Relaxed structures from a DFT study of N2O adsorbed on W(110), with half a layer of O in threefold hollows (2×1)

They can include metastable forms and reference structures, such as a clean host or a free molecule. Learned potentials proposed many of the starting structures, and made any amorphous part.

A slab (N2O9W64), relaxed in r2SCAN+rVV10 with the first 32 atoms held:
75
Lattice="10.9511 0 0 -3.6504 10.3248 0 0 0 25" pbc="T T F"
W 0.913 1.291 5
W 3.65 1.291 5
W 6.388 1.291 5
W 9.126 1.291 5
W 0 3.872 5
W 2.738 3.872 5
W 5.476 3.872 5
W 8.213 3.872 5
W -0.913 6.453 5
W 1.825 6.453 5
W 4.563 6.453 5
W 7.301 6.453 5
W -1.825 9.034 5
W 0.913 9.034 5
W 3.65 9.034 5
W 6.388 9.034 5
W 0 0 7.235
W 2.738 0 7.235
W 5.476 0 7.235
W 8.213 0 7.235
W -0.913 2.581 7.235
W 1.825 2.581 7.235
W 4.563 2.581 7.235
W 7.301 2.581 7.235
W -1.825 5.162 7.235
W 0.913 5.162 7.235
W 3.65 5.162 7.235
W 6.388 5.162 7.235
W -2.738 7.744 7.235
W 0 7.744 7.235
W 2.738 7.744 7.235
W 5.476 7.744 7.235
W 0.901 1.299 9.501
W 3.635 1.304 9.464
W 6.381 1.299 9.5
W 9.108 1.303 9.455
W -0.015 3.875 9.479
W 2.718 3.879 9.468
W 5.468 3.881 9.497
W 8.199 3.881 9.454
W -0.922 6.46 9.494
W 1.812 6.464 9.482
W 4.545 6.47 9.521
W 7.283 6.465 9.456
W -1.836 9.048 9.497
W 0.896 9.047 9.459
W 6.367 9.05 9.464
W 3.645 9.056 9.489
W 9.949 2.682 11.645
W 5.381 0.054 11.669
W 10.845 0.094 11.67
W 1.835 2.568 11.718
W 7.327 2.551 11.711
W 4.474 2.682 11.672
W 6.414 5.136 11.704
W 0.908 5.155 11.732
W 3.594 5.178 11.711
W 9.046 5.258 11.654
W 5.481 7.709 11.72
W -0.039 7.765 11.697
W 2.591 7.849 11.7
W 8.1 7.829 11.658
W -0.906 10.318 11.72
W 4.568 10.284 11.71
O 6.79 0.906 12.844
O 1.323 0.915 12.855
O 0.437 3.475 12.872
O 5.928 3.477 12.859
O -0.512 6.118 12.855
O 5.06 6.06 12.874
O -1.444 8.679 12.857
O 4.109 8.662 12.877
N 2.341 6.16 12.984
N 2.129 6.14 14.395
O 1.694 7.159 14.832

A slab (N2O9W64), relaxed in r2SCAN+rVV10 with the first 32 atoms held:
75
Lattice="10.9511 0 0 -3.6504 10.3248 0 0 0 25" pbc="T T F"
W 0.913 1.291 5
W 3.65 1.291 5
W 6.388 1.291 5
W 9.126 1.291 5
W 0 3.872 5
W 2.738 3.872 5
W 5.476 3.872 5
W 8.213 3.872 5
W -0.913 6.453 5
W 1.825 6.453 5
W 4.563 6.453 5
W 7.301 6.453 5
W -1.825 9.034 5
W 0.913 9.034 5
W 3.65 9.034 5
W 6.388 9.034 5
W 0 0 7.235
W 2.738 0 7.235
W 5.476 0 7.235
W 8.213 0 7.235
W -0.913 2.581 7.235
W 1.825 2.581 7.235
W 4.563 2.581 7.235
W 7.301 2.581 7.235
W -1.825 5.162 7.235
W 0.913 5.162 7.235
W 3.65 5.162 7.235
W 6.388 5.162 7.235
W -2.738 7.744 7.235
W 0 7.744 7.235
W 2.738 7.744 7.235
W 5.476 7.744 7.235
W 9.107 1.308 9.446
W 0.902 1.297 9.498
W 3.636 1.302 9.463
W 6.377 1.3 9.499
W -0.021 3.874 9.476
W 2.711 3.877 9.469
W 5.462 3.885 9.497
W 8.194 3.882 9.452
W -0.923 6.455 9.496
W 1.818 6.459 9.504
W 4.544 6.476 9.518
W 7.281 6.463 9.454
W -1.835 9.043 9.492
W 0.904 9.035 9.464
W 3.65 9.058 9.481
W 6.371 9.052 9.455
W 9.939 2.674 11.635
W 5.392 0.047 11.668
W 10.854 0.09 11.659
W 1.83 2.545 11.713
W 7.317 2.558 11.709
W 4.471 2.685 11.671
W 6.399 5.142 11.704
W 3.581 5.17 11.725
W 9.037 5.258 11.657
W -0.051 7.742 11.694
W 5.485 7.723 11.707
W 8.099 7.832 11.655
W -0.894 10.306 11.718
W 4.581 10.298 11.693
W 0.904 5.13 11.768
W 2.581 7.845 11.775
O 6.796 0.91 12.836
O 1.324 0.897 12.85
O 0.41 3.426 12.864
O 5.92 3.478 12.862
O -0.529 6.102 12.871
O 5.048 6.089 12.87
O -1.435 8.671 12.856
O 4.198 8.726 12.885
N 2.273 5.77 13.166
N 2.189 7.07 13.664
O 2.014 7.288 14.828

A slab (N2O9W64), relaxed in r2SCAN+rVV10 with the first 32 atoms held:
75
Lattice="10.9511 0 0 -3.6504 10.3248 0 0 0 25" pbc="T T F"
W 0.913 1.291 5
W 3.65 1.291 5
W 6.388 1.291 5
W 9.126 1.291 5
W 0 3.872 5
W 2.738 3.872 5
W 5.476 3.872 5
W 8.213 3.872 5
W -0.913 6.453 5
W 1.825 6.453 5
W 4.563 6.453 5
W 7.301 6.453 5
W -1.825 9.034 5
W 0.913 9.034 5
W 3.65 9.034 5
W 6.388 9.034 5
W 0 0 7.235
W 2.738 0 7.235
W 5.476 0 7.235
W 8.213 0 7.235
W -0.913 2.581 7.235
W 1.825 2.581 7.235
W 4.563 2.581 7.235
W 7.301 2.581 7.235
W -1.825 5.162 7.235
W 0.913 5.162 7.235
W 3.65 5.162 7.235
W 6.388 5.162 7.235
W -2.738 7.744 7.235
W 0 7.744 7.235
W 2.738 7.744 7.235
W 5.476 7.744 7.235
W 9.114 1.299 9.44
W 8.205 3.893 9.444
W 7.287 6.464 9.442
W 6.359 9.024 9.421
W 0.924 1.291 9.513
W 3.647 1.295 9.518
W 6.377 1.316 9.521
W 0 3.875 9.494
W 2.727 3.866 9.482
W 5.492 3.904 9.464
W -0.916 6.46 9.495
W 1.808 6.459 9.462
W 4.549 6.459 9.49
W -1.842 9.028 9.471
W 3.619 9.049 9.495
W 0.884 9.054 9.496
W 10.825 0.044 11.617
W 9.955 2.674 11.624
W 8.117 7.832 11.623
W 7.343 2.563 11.689
W 4.529 2.701 11.711
W 0.951 5.143 11.72
W 6.419 5.139 11.693
W 3.574 5.233 11.657
W 9.047 5.24 11.65
W -0.003 7.725 11.726
W 5.494 7.703 11.696
W 2.642 7.833 11.658
W 4.583 10.286 11.675
W 1.839 2.553 11.849
W -0.96 10.282 11.83
W 5.424 0.028 11.871
O -0.484 6.056 12.841
O 4.992 6.061 12.845
O 4.093 8.638 12.846
O 1.082 0.792 12.9
O 7.014 0.965 12.884
O 0.402 3.509 12.866
O 5.994 3.524 12.877
O -1.445 8.554 12.893
N 3.28 1.866 13.072
O 4.823 0.463 13.731
N 3.458 0.714 13.731

A slab (N2O9W64), relaxed in r2SCAN+rVV10 with the first 32 atoms held:
75
Lattice="10.9511 0 0 -3.6504 10.3248 0 0 0 25" pbc="T T F"
W 0.913 1.291 5
W 3.65 1.291 5
W 6.388 1.291 5
W 9.126 1.291 5
W 0 3.872 5
W 2.738 3.872 5
W 5.476 3.872 5
W 8.213 3.872 5
W -0.913 6.453 5
W 1.825 6.453 5
W 4.563 6.453 5
W 7.301 6.453 5
W -1.825 9.034 5
W 0.913 9.034 5
W 3.65 9.034 5
W 6.388 9.034 5
W 0 0 7.235
W 2.738 0 7.235
W 5.476 0 7.235
W 8.213 0 7.235
W -0.913 2.581 7.235
W 1.825 2.581 7.235
W 4.563 2.581 7.235
W 7.301 2.581 7.235
W -1.825 5.162 7.235
W 0.913 5.162 7.235
W 3.65 5.162 7.235
W 6.388 5.162 7.235
W -2.738 7.744 7.235
W 0 7.744 7.235
W 2.738 7.744 7.235
W 5.476 7.744 7.235
W 6.373 9.057 9.448
W 0.9 1.305 9.492
W 3.632 1.302 9.457
W 6.367 1.306 9.504
W 9.101 1.309 9.464
W -0.016 3.879 9.497
W 2.727 3.888 9.474
W 5.455 3.89 9.514
W 8.189 3.88 9.453
W -0.926 6.459 9.482
W 1.819 6.451 9.471
W 4.569 6.468 9.485
W 7.288 6.465 9.453
W -1.836 9.04 9.492
W 0.898 9.043 9.484
W 3.637 9.051 9.514
W 9.015 5.258 11.645
W 8.143 7.846 11.649
W 2.685 0.024 11.683
W 5.311 0.086 11.715
W 10.827 0.084 11.659
W 7.298 2.538 11.716
W 1.816 2.569 11.705
W 4.465 2.625 11.676
W 9.917 2.675 11.669
W 0.872 5.144 11.691
W 6.408 5.131 11.706
W 0.005 7.738 11.738
W 5.498 7.712 11.685
W 2.686 7.761 11.678
W 4.562 10.29 11.716
W 3.512 5.235 11.79
O 1.284 0.93 12.852
O 6.834 0.907 12.874
O 0.413 3.491 12.855
O 5.875 3.475 12.857
O -0.477 6.063 12.87
O 5.143 6.118 12.889
O 4.129 8.642 12.854
O -1.405 8.713 12.855
O 1.43 8.711 12.907
N 3.016 4.999 13.846
N 2.798 4.923 14.93

A slab (N2O9W64), relaxed in rev-vdW-DF2 with the first 32 atoms held:
75
Lattice="10.9873 0 0 -3.6624 10.3589 0 0 0 25.0825" pbc="T T F"
W 0.916 1.295 5.017
W 3.662 1.295 5.017
W 6.409 1.295 5.017
W 9.156 1.295 5.017
W 0 3.885 5.017
W 2.747 3.885 5.017
W 5.494 3.885 5.017
W 8.24 3.885 5.017
W -0.916 6.474 5.017
W 1.831 6.474 5.017
W 4.578 6.474 5.017
W 7.325 6.474 5.017
W -1.831 9.064 5.017
W 0.916 9.064 5.017
W 3.662 9.064 5.017
W 6.409 9.064 5.017
W 0 0 7.259
W 2.747 0 7.259
W 5.494 0 7.259
W 8.24 0 7.259
W -0.916 2.59 7.259
W 1.831 2.59 7.259
W 4.578 2.59 7.259
W 7.325 2.59 7.259
W -1.831 5.179 7.259
W 0.916 5.179 7.259
W 3.662 5.179 7.259
W 6.409 5.179 7.259
W -2.747 7.77 7.259
W 0 7.77 7.259
W 2.747 7.77 7.259
W 5.494 7.77 7.259
W 0.902 1.304 9.53
W 3.645 1.31 9.493
W 6.4 1.303 9.53
W 9.137 1.31 9.484
W -0.016 3.888 9.508
W 2.724 3.893 9.495
W 5.484 3.894 9.526
W 8.224 3.896 9.483
W -0.925 6.48 9.524
W 1.818 6.487 9.511
W 4.559 6.492 9.549
W 7.305 6.488 9.485
W -1.843 9.078 9.526
W 0.899 9.079 9.488
W 3.655 9.087 9.516
W 6.387 9.081 9.492
W 5.39 0.06 11.708
W 10.875 0.1 11.706
W 7.346 2.563 11.741
W 4.485 2.693 11.71
W 9.978 2.702 11.682
W 3.605 5.201 11.742
W 6.43 5.156 11.736
W 9.07 5.282 11.693
W 5.49 7.737 11.75
W -0.049 7.794 11.728
W 2.591 7.873 11.742
W 8.117 7.864 11.694
W 4.575 10.321 11.739
W 2.745 -0.001 11.751
W 1.836 2.584 11.752
W 0.907 5.183 11.768
O 1.325 0.925 12.899
O 6.815 0.911 12.888
O 0.437 3.494 12.917
O 5.95 3.491 12.903
O -0.517 6.144 12.902
O 5.078 6.082 12.918
O -1.448 8.712 12.9
O 4.124 8.696 12.921
N 2.345 6.18 13.023
N 2.176 6.098 14.473
O 1.821 7.118 14.98

A slab (N2O9W64), relaxed in vdW-DF2 with the first 32 atoms held:
75
Lattice="11.2424 0 0 -3.7475 10.5994 0 0 0 25.665" pbc="T T F"
W 0.937 1.325 5.133
W 3.747 1.325 5.133
W 6.558 1.325 5.133
W 9.369 1.325 5.133
W 0 3.975 5.133
W 2.811 3.975 5.133
W 5.622 3.975 5.133
W 8.431 3.975 5.133
W -0.937 6.625 5.133
W 1.873 6.625 5.133
W 4.684 6.625 5.133
W 7.495 6.625 5.133
W -1.874 9.274 5.133
W 0.937 9.274 5.133
W 3.747 9.274 5.133
W 6.558 9.274 5.133
W 0 0 7.428
W 2.811 0 7.428
W 5.622 0 7.428
W 8.431 0 7.428
W -0.937 2.65 7.428
W 1.873 2.65 7.428
W 4.684 2.65 7.428
W 7.495 2.65 7.428
W -1.874 5.299 7.428
W 0.937 5.299 7.428
W 3.747 5.299 7.428
W 6.558 5.299 7.428
W -2.811 7.95 7.428
W 0 7.95 7.428
W 2.811 7.95 7.428
W 5.622 7.95 7.428
W 3.732 1.34 9.718
W 9.348 1.339 9.705
W -0.018 3.978 9.73
W 2.786 3.977 9.714
W 8.414 3.984 9.703
W -0.944 6.625 9.749
W 1.86 6.635 9.739
W 7.478 6.637 9.707
W -1.885 9.29 9.749
W 0.921 9.289 9.712
W 3.739 9.295 9.748
W 6.535 9.295 9.709
W 0.924 1.334 9.753
W 6.549 1.332 9.76
W 5.614 3.983 9.752
W 4.674 6.644 9.765
W 5.508 0.058 11.993
W 11.118 0.103 11.976
W 1.898 2.643 12.028
W 7.535 2.614 12.02
W 4.586 2.76 11.993
W 10.196 2.767 11.953
W 3.699 5.309 11.995
W 6.606 5.266 12.013
W 9.28 5.399 11.97
W 5.634 7.908 12.018
W -0.055 7.978 11.992
W 2.615 8.032 12.047
W 8.288 8.057 11.966
W 4.699 10.549 12.019
W -0.921 10.598 12.029
W 0.968 5.305 12.077
O 1.354 0.939 13.177
O 6.975 0.919 13.173
O 0.452 3.573 13.194
O 6.105 3.557 13.195
O 5.217 6.221 13.195
O -0.534 6.291 13.185
N 2.386 6.314 13.211
O -1.483 8.911 13.183
O 4.239 8.89 13.202
N 2.848 5.842 15.2
O 3.57 6.596 15.669

A slab (N2O9W64), relaxed in rev-vdW-DF2 with the first 32 atoms held:
75
Lattice="10.9873 0 0 -3.6624 10.3589 0 0 0 25.0825" pbc="T T F"
W 0.916 1.295 5.017
W 3.662 1.295 5.017
W 6.409 1.295 5.017
W 9.156 1.295 5.017
W 0 3.885 5.017
W 2.747 3.885 5.017
W 5.494 3.885 5.017
W 8.24 3.885 5.017
W -0.916 6.474 5.017
W 1.831 6.474 5.017
W 4.578 6.474 5.017
W 7.325 6.474 5.017
W -1.831 9.064 5.017
W 0.916 9.064 5.017
W 3.662 9.064 5.017
W 6.409 9.064 5.017
W 0 0 7.259
W 2.747 0 7.259
W 5.494 0 7.259
W 8.24 0 7.259
W -0.916 2.59 7.259
W 1.831 2.59 7.259
W 4.578 2.59 7.259
W 7.325 2.59 7.259
W -1.831 5.179 7.259
W 0.916 5.179 7.259
W 3.662 5.179 7.259
W 6.409 5.179 7.259
W -2.747 7.77 7.259
W 0 7.77 7.259
W 2.747 7.77 7.259
W 5.494 7.77 7.259
W 0.902 1.31 9.522
W 3.643 1.308 9.486
W 6.385 1.311 9.533
W 9.129 1.315 9.491
W -0.017 3.892 9.525
W 2.735 3.903 9.503
W 5.472 3.903 9.543
W 8.215 3.894 9.481
W -0.93 6.48 9.51
W 1.824 6.473 9.5
W 4.581 6.488 9.514
W 7.311 6.487 9.481
W -1.843 9.069 9.522
W 0.901 9.075 9.514
W 3.647 9.082 9.543
W 6.393 9.089 9.476
W 2.687 0.028 11.718
W 10.856 0.093 11.696
W 7.314 2.549 11.747
W 1.814 2.584 11.74
W 4.473 2.638 11.712
W 9.944 2.69 11.703
W 0.87 5.168 11.726
W 6.422 5.152 11.737
W 9.041 5.287 11.682
W 5.512 7.741 11.716
W 2.696 7.789 11.715
W 8.164 7.879 11.686
W 4.569 10.328 11.745
W 5.322 0.087 11.756
W 3.519 5.252 11.832
W -0.003 7.773 11.771
O 1.29 0.938 12.896
O 6.857 0.915 12.917
O 0.409 3.507 12.899
O 5.898 3.491 12.9
O -0.481 6.088 12.915
O 5.164 6.146 12.933
O -1.414 8.744 12.901
O 4.147 8.675 12.898
O 1.433 8.738 12.951
N 3.034 5.005 13.884
N 2.83 4.928 14.98

A slab (N2O9W64), relaxed in vdW-DF2 with the first 32 atoms held:
75
Lattice="11.2424 0 0 -3.7475 10.5994 0 0 0 25.665" pbc="T T F"
W 0.937 1.325 5.133
W 3.747 1.325 5.133
W 6.558 1.325 5.133
W 9.369 1.325 5.133
W 0 3.975 5.133
W 2.811 3.975 5.133
W 5.622 3.975 5.133
W 8.431 3.975 5.133
W -0.937 6.625 5.133
W 1.873 6.625 5.133
W 4.684 6.625 5.133
W 7.495 6.625 5.133
W -1.874 9.274 5.133
W 0.937 9.274 5.133
W 3.747 9.274 5.133
W 6.558 9.274 5.133
W 0 0 7.428
W 2.811 0 7.428
W 5.622 0 7.428
W 8.431 0 7.428
W -0.937 2.65 7.428
W 1.873 2.65 7.428
W 4.684 2.65 7.428
W 7.495 2.65 7.428
W -1.874 5.299 7.428
W 0.937 5.299 7.428
W 3.747 5.299 7.428
W 6.558 5.299 7.428
W -2.811 7.95 7.428
W 0 7.95 7.428
W 2.811 7.95 7.428
W 5.622 7.95 7.428
W 0.926 1.342 9.746
W 3.726 1.337 9.705
W 9.341 1.347 9.713
W -0.015 3.983 9.75
W 2.801 3.995 9.731
W 8.406 3.985 9.701
W -0.95 6.631 9.734
W 1.867 6.622 9.719
W 4.687 6.637 9.745
W 7.48 6.639 9.701
W -1.883 9.279 9.745
W 0.923 9.285 9.739
W 6.542 9.3 9.697
W 6.536 1.342 9.759
W 5.603 3.993 9.769
W 3.736 9.291 9.77
W 2.758 0.024 11.99
W 5.421 0.1 12.029
W 11.095 0.096 11.969
W 1.873 2.635 12.017
W 7.503 2.602 12.025
W 4.57 2.685 11.988
W 10.165 2.755 11.978
W 0.906 5.28 12.003
W 6.591 5.265 12.012
W 9.241 5.41 11.95
W 0.011 7.941 12.048
W 2.756 7.949 11.992
W 5.663 7.918 11.992
W 8.349 8.063 11.955
W 4.693 10.561 12.023
W 3.583 5.388 12.109
O 1.318 0.949 13.177
O 7.026 0.93 13.195
O 0.421 3.577 13.18
O 6.023 3.562 13.176
O -0.488 6.218 13.194
O 5.303 6.287 13.212
O -1.446 8.939 13.179
O 1.48 8.941 13.237
O 4.251 8.869 13.174
N 3.194 5.093 14.295
N 3.035 5.013 15.394
